## (114) ScTcSn4 surface in I4/mcm, no. 140
DFT (r2SCAN) results
E_vac − E_F: 3.99 eV

## (11-20) Ti2Nb3Mo4 surface in P-3m1, no. 164
r2SCAN+rVV10 results
E_vac − E_F: 4.70 eV

## (31-1) Zr4Zn2O surface in C2/m, no. 12
DFT (r2SCAN) results
E_vac − E_F: 3.82 eV

## (010) BaCu3Se3 surface in Immm, no. 71
DFT (r2SCAN) results
E_vac − E_F: 5.33 eV

## (201) NiSbSe surface in P2_13, no. 198, NM calculation
DFT (r2SCAN) results
E_vac − E_F: 4.73 eV

## (001) NbW4 surface in C2/m, no. 12
DFT (r2SCAN) results
E_vac − E_F: 3.92 eV

## (001) Nb2Cr2C3 surface in C2/m, no. 12, NM calculation
DFT (PBEsol) results
E_vac − E_F: 4.39 eV

## (0001) La2C surface in R-3m, no. 166
DFT (r2SCAN) results
E_vac − E_F: 3.41 eV

## (101) Zr2Ga surface in I4/mcm, no. 140
DFT (r2SCAN) results
E_vac − E_F: 3.59 eV

## La4ThSb5 in I4/m, (001) surface
DFT (r2SCAN) results
E_vac − E_F: 3.45 eV

## (001) ScZr4N4 surface in I4/m, no. 87
DFT (r2SCAN) results
E_vac − E_F: 2.60 eV

## (211) Sc12Ni6Si surface in Im-3, no. 204
DFT (r2SCAN) results
E_vac − E_F: 3.18 eV

## Co2ZrAl in Fm-3m, (221) surface
DFT (r2SCAN) results
E_vac − E_F: 3.58 eV

## (111) B2 ScAg surface in Pm-3m, no. 221
DFT (r2SCAN) results
E_vac − E_F: 3.21 eV

## (130) Zr3PbN surface in Cmcm, no. 63
DFT (r2SCAN) results
E_vac − E_F: 3.78 eV

## (210) Li2HgBi surface in Fm-3m, no. 225
r2SCAN+rVV10 results
E_vac − E_F: 3.83 eV

## (201) σ-Ta2Al surface in P4_2/mnm, no. 136
DFT (r2SCAN) results
E_vac − E_F: 3.99 eV

## (211) Ta4Nb4Ru surface in I4/mmm, no. 139
r2SCAN+rVV10 results
E_vac − E_F: 4.10 eV

## Sr3Zn2As4 in C2/m, (10-1) surface
DFT (r2SCAN) results
E_vac − E_F: 3.61 eV

## (411) Tc8Rh surface in I4/mmm, no. 139
DFT (r2SCAN) results
E_vac − E_F: 4.47 eV

## (10-1) Pt7Cu5 surface in C2/m, no. 12
r2SCAN+rVV10 results
E_vac − E_F: 5.45 eV

## CaCuAl4 in Cmcm, (010) surface
r2SCAN+rVV10 results
E_vac − E_F: 4.08 eV

## Hf2NiGa3 in R-3m, (11-23) surface
DFT (r2SCAN) results
E_vac − E_F: 4.12 eV

## (100) InAlSe2 surface in I4/mcm, no. 140
DFT (r2SCAN) results
E_vac − E_F: 5.20 eV

## (100) MoZn3 surface in Pm-3m, no. 221
DFT (r2SCAN) results
E_vac − E_F: 4.49 eV

## (211) TiSb2 surface in I4/mcm, no. 140
DFT (r2SCAN) results
E_vac − E_F: 4.42 eV

## (201) YHf3N4 surface in C2/m, no. 12
DFT (r2SCAN) results
E_vac − E_F: 3.15 eV

## (021) Mn3Zn11 surface in Immm, no. 71
DFT (r2SCAN) results
E_vac − E_F: 4.30 eV

## (10-12) LaMg2P2 surface in P-3m1, no. 164
DFT (r2SCAN) results
E_vac − E_F: 3.44 eV

## (20-1) RuIr2Te6 surface in C2/m, no. 12
DFT (r2SCAN) results
E_vac − E_F: 5.06 eV

## (101) Dy2CO surface in I4_1/amd, no. 141
DFT (r2SCAN) results
E_vac − E_F: 2.10 eV

## (211) PdPt8 surface in I4/mmm, no. 139
DFT (r2SCAN) results
E_vac − E_F: 5.27 eV